First-principles data

Q: What does HSEsol give for a (11-20) film of MgSc2Au4In (about 12 Å thick ({110} on the underlying cubic axes), with Al for the outermost In)?
A: The calculated bandgap energy is 0.00 eV.